Calculated properties

Within DFT (r2SCAN), NpKF4 (Cmmm) is found to have a b-axis hole effective mass of 33 m₀. Within r2SCAN+rVV10, PaSr2CsS5 (Immm) is found to have a b-axis hole effective mass of 0.55 m₀, a hole effective mass along [001] of 4.1 m₀ and an effective mass of holes in the a direction of 14 m₀. MnLuLiO3 (Cmcm) was studied in r2SCAN+U, where its effective mass of holes in the a direction equals 5.6 m₀, its hole effective mass along [001] equals 9.6 m₀ and its b-axis hole effective mass equals 32 m₀. Within DFT (r2SCAN), α-copper arsenate (P21/c) is found to have a m_h* (2° from c*) of 6.0 m₀ and a hole effective mass at 2° from the a axis of 10 m₀. RhZnF6 (R-3) was studied in DFT (r2SCAN), where its effective hole mass parallel to the ab plane equals 8.3 m₀ and its hole effective mass along [001] equals 17 m₀. Li3CoMn2O6 (C2) was studied in r2SCAN+U, where its effective hole mass m_h parallel to [10−1] equals 2.8 m₀ and its hole mass 2° off [101] equals 22 m₀. V3OF7 (C2221) was studied in r2SCAN+U, where its effective mass of holes in the a direction equals 6.4 m₀ and its hole effective mass along [001] equals 10 m₀. Y3Ga5ZrO14 (P321) was studied in DFT (r2SCAN), where its effective hole mass parallel to the ab plane equals 33 m₀ and its hole effective mass along [001] equals 1.9 m₀. Within r2SCAN+rVV10, MoWSe3S (P3m1) is found to have an effective hole mass parallel to the ab plane of 0.87 m₀ and a hole effective mass along [001] of 7.2 m₀. Within r2SCAN+rVV10, C10H13NO5 (P-1) is found to have a hole mass 6° off [1−10] of 2.8 m₀ and a hole mass 6° off [110] of 9.8 m₀. TlBr2F (C2/m) was studied in r2SCAN+rVV10, where its hole mass 9° off [101] equals 1.5 m₀, its hole mass 6° off [10−1] equals 3.6 m₀ and its b-axis hole effective mass equals 4.1 m₀. Within DFT (r2SCAN), melilite-type V2ZnNa2O7 is found to have an effective hole mass parallel to the ab plane of 6.5 m₀ and a hole effective mass along [001] of 3.2 m₀. RbCs2AsO4 (Imm2) was studied in DFT (r2SCAN), where its b-axis hole effective mass equals 4.9 m₀, its hole effective mass along [001] equals 16 m₀ and its effective mass of holes in the a direction equals 18 m₀. Within r2SCAN+rVV10, RbAtCl4 (I4/mcm) is found to have an effective hole mass parallel to the ab plane of 48 m₀ and a hole effective mass along [001] of 20 m₀. Within r2SCAN+rVV10, C13H22O (P-1) is found to have a hole effective mass at 6° from the a axis of 23 m₀. Li2AlH5 (Cmcm) was studied in DFT (r2SCAN), where its hole effective mass along [001] equals 0.71 m₀, its b-axis hole effective mass equals 1.6 m₀ and its effective mass of holes in the a direction equals 8.2 m₀. Within r2SCAN+U, MnCuAg2O4 (P2/m) is found to have an effective mass of holes in the a direction of 1.4 m₀ and a b-axis hole effective mass of 2.4 m₀. Within DFT (r2SCAN), AlMgCsH6 (Imma) is found to have an effective mass of holes in the a direction of 0.99 m₀, a hole effective mass along [001] of 1.0 m₀ and a b-axis hole effective mass of 1.6 m₀. Within r2SCAN+rVV10, Rb3Ac2PuTe6 (C2/m) is found to have a hole effective mass at 5° from the a axis of 3.7 m₀, a b-axis hole effective mass of 14 m₀ and a m_h* (5° from c*) of 37 m₀. Bi2S3 (R-3m) was studied in r2SCAN+rVV10, where its effective hole mass parallel to the ab plane equals 0.62 m₀ and its hole effective mass along [001] equals 1.4 m₀. Within r2SCAN+U+rVV10, Mn2RbCs2Br7 (I4/mmm) is found to have an effective hole mass parallel to the ab plane of 4.9 m₀ and a hole effective mass along [001] of 4.1 m₀. ordered K0.25Na0.75H (I4/mmm) was studied in DFT (r2SCAN), where its effective hole mass parallel to the ab plane equals 1.9 m₀ and its hole effective mass along [001] equals 11 m₀. Within r2SCAN+U, Mn3Cr(PO4)4 (Pm) is found to have a b-axis hole effective mass of 0.84 m₀. Within r2SCAN+rVV10, SnSrTe2 (P4/mmm) is found to have an effective hole mass parallel to the ab plane of 0.079 m₀ and a hole effective mass along [001] of 0.11 m₀.